Calculated properties

| Compound | Symmetry | Case | Method | Remark | Result |
|---|---|---|---|---|---|
| Ba3HfTi2O9 (barium hafnium titanium oxide) | Amm2, no. 38 | - | r²SCAN | - | CBM effective mass 0.97 m0 |
| Ag2ZnSnS4 (silver zinc tin sulfide) | I-42m, no. 121 | under biaxial strain of +1.5% in the (110) plane, other dimensions fixed | GGA-PBE | - | calculated minimum vertical band gap 0.181 eV |
| Sc2AlGaO6 (scandium aluminum gallium oxide) | Cm, no. 8 | biaxial ε∥ = -1.2%, (010) plane | optB88-vdW | - | CBM effective mass 0.56 m0 |
| HfSiO4 | I41/amd, no. 141 | strained +3% in shear between [110] and [001] | GGA-PBEsol | - | average nearest-neighbor distance ⟨dNN⟩ 1.708 Å; minimum first-shell distance around Hf 2.092 Å; distance from Hf to its farthest first-shell neighbor 2.269 Å |
| NbMnP (niobium manganese phosphide) | Pnma, no. 62 | -3% uniaxial deformation along [010] | MACE-MPA-0 (machine-learned potential) | - | E_strain 4.224 meV/atom; σ (uniaxial, tension positive) -3.647 GPa |
| MgZn2O3 | P3m1 | - | LDA | doubtful: it includes the strain energy of another functional's geometry | E_f -2.06 eV/atom |
| intermetallic Fe3Pt2Pd3 | P-4m2, no. 115 | - | LDA | - | D(E) averaged from about 0.2 eV below to about 0.2 eV above EF 1.004 states/eV per atom; spin polarization P close to the Fermi level -53.53 %; highest spin magnetic moment among all atomic sites 2.992 Bohr magnetons |
| NiCoSi2 (nickel cobalt silicide) | P4/mmm, no. 123 | - | TPSS | - | E_f -0.44 eV/atom |
| InGaN2 | Cm | +1% uniaxial strain along [010] | PET-OMat-S (machine-learned potential) | - | E_strain 0.872 meV/atom; σ (uniaxial, tension positive) 2.001 GPa |
| AgYOSe | R3m, no. 160 | - | GGA-PBEsol | - | cell volume per atom 18.1 Å^3/atom |
| intermetallic AgNiAl3 | P3m1, no. 156 | - | revPBE | - | cell volume per atom 16.2 Å^3/atom |
| intermetallic ZrTiPd2Sn2 | P-4m2, no. 115 | at p = 4 GPa | GGA-PBEsol | - | volume change -2.777 % |
| ZrHf2CN | R3m, no. 160 | - | PET-MAD-S 1.6 (machine-learned potential) | - | cell volume per atom 14.7 Å^3/atom |
| MoSeTe | P-3m1, no. 164 | biaxial ε∥ = +2.4%, (0001) plane | rev-vdW-DF2 | - | (0001) out-of-plane strain -1.184 % |
| rock-salt LaAs | Fm-3m | - | GGA-PBEsol | doubtful | D(E) averaged from about 0.2 eV below to about 0.2 eV above EF 0.100 states/eV per atom |
| intermetallic TaCo3 | R-3m, no. 166 | at p = 5 GPa | LDA | - | D(E) averaged from about 0.4 eV below to about 0.4 eV above EF 1.056 states/eV per atom |